Calculations on an O atom (neighbours Ga at 1.96 Å (which has 4 O), Ga at 2.00 Å (3 O), Ga at 2.11 Å (4 O), Ga at 2.14 Å (5 O); 3.16 Å from the defect) at an O vacancy holding one H (charge 0; as H on metal; the missing O was bonded to 2 Ga and 2 Zn; nearest metals Zn at 1.7 Å, Ga at 2.1 Å, Zn at 2.4 Å, Ga at 2.5 Å and Ga at 3.5 Å) in amorphous Ga-Zn oxide (Ga:Zn = 2:1) with LAK on r2SCAN geometries (remark: not checked against measurements; a learned potential made the glass; this form is never the stable one in HSE06) yield an isotropic ¹⁷O hyperfine coupling of -150 MHz, a principal ¹⁷O hyperfine value (smallest in size) of -134 MHz, a principal ¹⁷O hyperfine value (middle in size) of -134 MHz and a principal ¹⁷O hyperfine value (largest in size) of -181 MHz.
Calculations on SiI₃* dissociation to SiI₂* + I* over Si-terminated TiSi(210) (lattice constants b < c < a) with harmonic transition-state theory on r2SCAN+rVV10//rev-vdW-DF2 (remark: the same calculation in rev-vdW-DF2 missed its lab check on barriers; an adsorbate has partly split; further bonds break past the saddle) yield a log10 of the forward rate constant in s⁻¹ (200 °C) of 11.8, a log10 of the forward rate constant in s⁻¹ (300 °C) of 11.9 and a log10 of the forward rate constant in s⁻¹ (400 °C) of 11.9.
With RPBE//rev-vdW-DF2, we obtain for AlH₃I_ad → AlH₂I_ad + H_ad on Al-terminated γ-TiAl (110) (remark: this method puts whole depositions too far uphill; a bond is so stretched that an adsorbate may be little more than its pieces) a reaction energy (each species adsorbed separately) of -0.22 eV.
Calculations on the gas-phase abstraction Mo(PhEt)2 + H → Mo(cyclo[C(CHCH3)CHCHCHCHCH])(PhEt) + H2 (PhEt: ethylbenzene) with transition-state theory with Eckart tunneling on r2SCAN-D4//ωB97X-D3(BJ) (remark: not checked against measurements) yield a log10 of the rate constant in cm³ molecule⁻¹ s⁻¹ (100 °C, high-pressure limit) of -9.8, a log10 of the rate constant in cm³ molecule⁻¹ s⁻¹ (200 °C, high-pressure limit) of -9.8, a log10 of the rate constant in cm³ molecule⁻¹ s⁻¹ (300 °C, high-pressure limit) of -9.9 and a log10 of the rate constant in cm³ molecule⁻¹ s⁻¹ (400 °C, high-pressure limit) of -9.8.
Calculations on polar orthorhombic (Pca21) Hf0.5Zr0.5O2 with uncompensated vacancies on 6.25% of the O sites (stress-free, one quasi-random Hf16Zr16O60 cell, single domain, axis 1 the long one and 3 along the polarization as counted from fluorite) with GGA-PBEsol (remark: not checked against measurements) yield a piezoelectric constant e33 of -2.11 C/m², a piezoelectric constant e31 of -1.20 C/m², a piezoelectric constant e32 of -1.46 C/m², a piezoelectric constant e15 of -0.19 C/m² and a piezoelectric constant e24 of 0.71 C/m².
Calculations on F-doped amorphous In-Ga-O (one F_O, In:Ga = 1:5) (oxygen position formerly bound to four gallium atoms at 1.89, 1.93, 2.06 and 2.28 Å, Fermi level at the bottom of the conduction band, relative to half a molecule each of F₂ and O₂) with r²SCAN (remark: a learned potential made the glass; not checked against measurements; one site in one model; in a larger cell the conduction band may take its electrons; includes a lasting rearrangement of the glass) yield a formation energy (charge -1) of 0.78 eV.
Calculations on the first transition state in the aqueous cleavage of the Si-O bond of SiF3-OSi(OH)3 (a cluster model of SiO2) by HF with H3O⁺ (3 further explicit waters, etchant at 1 mol/L, its parts already together, associative path; at this point: Si-F forms) with B3LYP-D4/C-PCM yield a Si-O distance (bond to the leaving group) of 1.586 Å, a magnitude of the imaginary frequency of 52 cm-1, a Si-F distance (forming bond) of 2.480 Å and an angle between the forming bond and the bond to the leaving group of 80 degrees.
With scalar-relativistic CCSD(T), we obtain for an isolated pair of neutral H and Cu atoms (lowest electronic state found, head-on collision, by centre-of-mass energy) (remark: not checked against measurements) a distance of closest approach (at 1000 eV) of 0.1584 Å and a distance of closest approach (at 3000 eV) of 0.0796 Å.
With r2SCAN-D4//ωB97X-D3(BJ), we obtain for the gas-phase ion-pair formation e⁻ + Si(NEt2) → Si⁻ + NEt2⁺ (rearranged) + e⁻ (remark: not checked against measurements) a thermochemical threshold energy at 0 K of 7.47 eV.
With B2GP-PLYP-D3(BJ)//ωB97X-D3(BJ), we obtain for the gas-phase dissociative electron attachment e⁻ + SiMe2Ph → SiMe2⁻ + Ph (remark: not checked against measurements) a thermochemical threshold energy at 0 K of 2.87 eV.
Calculations on tetragonal BaRh₂P₂ in I4/mmm, tetragonal (r²SCAN geometry) with LAK yield a mean Fermi velocity of 4.94 ×10⁵ m/s.
Calculations on an In atom (neighbours O at 2.11, 2.13, 2.14 and 2.22 Å; nearest metal Ga at 3.14 Å; 1.69 Å from the defect) with the most spin in its sphere at an O vacancy holding one H (charge 0; as H on metal; the missing O was bonded to 1 In, 1 Ga and 2 Zn; nearest metals In at 1.7 Å, In at 2.2 Å, In at 2.3 Å, Zn at 2.9 Å and Ga at 3.4 Å) in amorphous multicomponent oxide with In, Ga and Zn cations in a mole ratio of 4:2:3 with HSE06 on r2SCAN geometries (remark: a learned potential made the glass; this form is never the stable one in HSE06) yield a net s spin on the atom (in its PAW sphere) of 0.086 electrons, a net p spin on the atom (in its PAW sphere) of 0.076 electrons and a net d spin on the atom (in its PAW sphere) of 0.010 electrons.
Calculations on the reaction [C4H12NSi]* + Ru(cymene)(chd) → [C4H12NSi]Ru(cymene)* + chd (Ru(cymene)(chd) = (1,3-cyclohexadiene)(p-cymene)ruthenium) at a full inhibitor layer of bis(dimethylamino)dimethylsilane (bound by SiMe2(NMe2)2 + H* → SiC4H12N* + C2H7N; 0.7 per nm²) on model SiOCH: methylated a-SiO₂, 2.8 Si-CH₃ nm⁻², 1.4 OH nm⁻² (1.45 nm² supercell, gas pressure 10 Pa) with transition-state theory on HSE06-D3(BJ)//r2SCAN+rVV10 (remark: not checked against measurements; from a constrained structure, not a true saddle; one patch of a glass that a learned potential made; the products lie above the transition state; the slab may have a lower form; the top may be a constrained point on the way into the layer; with estimated vibrations) yield a log10 of the rate constant of the reaction from the adsorbed state in s⁻¹ (250 °C) of -12.6.
Calculations on the originally bare (0001) face of alpha-Al₂O₃ after uptake of 2.9 HBr molecules per square nanometer (cell area 1.37 nm²) with r2SCAN+rVV10 yield a number of broken back bonds in the cell of 0.0.
Calculations on one N2 molecule in a-SiC:H (42 at.% H, Si₄₀C₄₄H₆₀) with r2SCAN+rVV10 (remark: not checked against measurements; the glass is a bond-switching model; in some cells the top is approximate, as no saddle converged) yield a barrier to permeation (highest point of the easiest path through the glass, relative to the free gas, median over 5 cells) of 1.97 eV, a barrier to permeation with zero-point energy (highest point of the easiest path through the glass, relative to the free gas, median over 5 cells) of 2.03 eV, a barrier to diffusion (highest point of the easiest path through the glass, relative to the lowest site, median over 5 cells) of 1.88 eV and a barrier to diffusion with zero-point energy (highest point of the easiest path through the glass, relative to the lowest site, median over 5 cells) of 1.88 eV.
Calculations on the band of the symmetric Si-H stretch of SiH3 bonded to Ge (2 modes per cell) at the reacting site after the step Si2H6(g) → SiH3* + SiH3* (at the two atoms of one dimer (bare Ge and bare Ge)) on otherwise H-covered Ge(001)-2×1 (2.6 nm² cell) with GGA-PBEsol (remark: the product may have lower forms) yield a mean length of the stretching bonds of 1.500 Å.
With LAK + Boltzmann transport with a constant mean free path, we obtain for orthorhombic TaRuP in Pnma, orthorhombic (at the r2SCAN equilibrium geometry, lattice constants ordered b < a < c) (remark: the same calculation in r2SCAN missed its lab check; so anisotropic that a polycrystal's value can lie far from the mean) an apparent carrier density from the size of the mean Hall coefficient at 295 K of 6.21 ×10²² cm⁻³ and a Hall mobility at 295 K per nm of mean free path of 0.246 cm²/(V s).
Calculations on a free-standing (111) film of 5 cation layers cut from polar orthorhombic (Pca21) HfO2 (polar axis c, with 1 H2O taken up on each face per 45 Å² cell) with PBEsol on r2SCAN+rVV10 geometries (remark: the same calculation in r2SCAN+rVV10 missed its lab check; includes the effect of the field from its faces' net charge) yield an energy change from the bare film (per H2O taken up, negative if favorable) of -1.620 eV.
Calculations on a suspended (111)-oriented film, 0.51 nm in thickness, of cubic CoSi₂ in Fm-3m, cubic (5 atomic planes, both surfaces truncated at the Si plane 1.53 Å above the next Si plane) with r²SCAN yield a density of states at the Fermi level of 0.528 states/(eV atom).
With ωB97M-V//r2SCAN+rVV10, we obtain for the reaction NH2* + Si(OH)(OtBu)3 → C12H27O4Si* + NH3 (Si(OH)(OtBu)3 = tris(tert-butoxy)(hydroxy)silane) on non-crystalline Si₃N₄ with 4.3 surface NH₂ and 4.3 surface NH per square nanometer (supercell area of 1.16 nm²) (remark: r2SCAN+rVV10 missed its lab check on barriers; a lower path may exist; crowded by its periodic images; its edge-sharing tetrahedra may be unusually reactive; one patch of a glass that a learned potential made; the slab has a lower form) an activation barrier (from the adsorbed state) of 1.13 eV and a transition-state energy (relative to the separated reactants) of -0.38 eV.
With RPBE//rev-vdW-DF2, we obtain for *C₂H₆ → *C₂H₅ + *H on the Al/Sc-terminated Al₃Sc(111) facet (remark: not checked against measurements) a reaction energy (each species adsorbed separately) of 0.46 eV.
Calculations on cubic RuAl in Pm-3m, cubic (stretched along [100], otherwise unconstrained) with RPBE (remark: not checked against measurements) yield an engineering tensile strain at the peak stress of 15 %.
Calculations on wz-GaN with a cation-site Sc concentration of 29.2% (zero pressure, one Ga₃₄Sc₁₄N₄₈ SQS) with r²SCAN (remark: not checked against measurements) yield a longitudinal sound speed along c at open circuit of 7.29 km/s.
With RPBE//rev-vdW-DF2, we obtain for SiHBr2 adsorbed on Si-terminated C54-TiSi2(111) (remark: the same calculation in rev-vdW-DF2 missed its lab check) a formation energy (against HBr(g), SiH4(g) and H2(g)) of -1.47 eV.
Calculations on a free pair of neutral barium and tantalum atoms (lowest-lying state found, measured from the free-atom dissociation limit) with scalar-relativistic r2SCAN (remark: not checked against measurements) yield an interaction energy (0.4 Å apart) of 8599.8 eV, an interaction energy (0.45 Å apart) of 5939.6 eV, an interaction energy (0.5 Å apart) of 4247.0 eV, an interaction energy (0.6 Å apart) of 2325.8 eV, an interaction energy (0.7 Å apart) of 1331.3 eV and an interaction energy (0.8 Å apart) of 790.1 eV.
With a collision-limit estimate on r2SCAN-D4//PBE0-D3(BJ), we obtain for the gas-phase reaction Rh(acac)(C4H6) → Rh(C4H6) + acac (C4H6: butadiene, acac: acetylacetonato) (remark: not checked against measurements) a log10 of an upper bound on the high-pressure rate constant in s⁻¹ (200 °C) of -27.4, a log10 of an upper bound on the high-pressure rate constant in s⁻¹ (300 °C) of -18.8 and a log10 of an upper bound on the high-pressure rate constant in s⁻¹ (400 °C) of -12.9.
Calculations on t-HfO₂:Ca (P42/nmc) with 9.38% Ca on the cation sublattice and 4.69% charge-compensating V_O on the O sublattice (zero pressure, one Hf₂₉Ca₃O₆₁ SQS) with GGA-PBEsol (remark: not checked against measurements; the tetragonal cell is distorted, and is tetragonal only on average; nearer to cubic than to tetragonal) yield a calculated band gap (counting any defect levels) of 4.1 eV.
Calculations on interstitially incorporated Al in amorphous ZnSnO₃ (charge state +3, EF at midgap, averaged over the lowest-energy site of each cell) with PBEsol on r2SCAN geometries (remark: not checked against measurements; a learned potential made the glass) yield a solution energy (against bulk Al) of -6.50 eV and a solution energy (against a free Al atom) of -10.31 eV.
Calculations on gaseous Rh(SiH3) (name: (silyl)rhodium) with ωB97M-V without VV10//ωB97X-D3(BJ) yield a dipole moment of 3.45 D.
Calculations on XeF₂ adsorbed on the hydroxylated (110) surface of rutile SnO₂ carrying 4.7 terminal and 4.7 bridging OH per nm² (0.78 intact molecules per nm²) with r2SCAN+rVV10 yield a net Bader charge on the adsorbate of 0.00 e and a vacuum level shift on adsorption of -0.08 eV.
With ωB97M-V//ωB97X-D3(BJ), we obtain for the gas-phase oxidative addition Rh(CH2CHCH2)(CO)2 + CH3CH2I → Rh(CH2CHCH2)(C2H5)I(CO)2 (remark: this method missed its lab check on transition metals' reaction enthalpies) a reaction enthalpy at 298 K of -20.4 kJ/mol, a Gibbs energy of reaction at 100 °C and 1 bar of 48.8 kJ/mol, a Gibbs energy of reaction at 200 °C and 1 bar of 67.6 kJ/mol, a Gibbs energy of reaction at 300 °C and 1 bar of 86.2 kJ/mol and a Gibbs energy of reaction at 400 °C and 1 bar of 104.7 kJ/mol.
With LAK + Landauer transport, we obtain for the asymmetric 70.5° tilt grain boundary about [110], (0 0 1)/(-2 2 1) in bcc Mo (remark: the same calculation in r2SCAN missed its lab check; a form of nearly equal energy has another resistance) a specific resistance of 0.915 fΩ m², a mean electron reflection probability (incident from the (0 0 1) grain) of 53.0 %, a mean electron reflection probability (incident from the (-2 2 1) grain) of 50.8 % and a Landauer conductance per area of 0.5674 ×10¹⁵ S/m².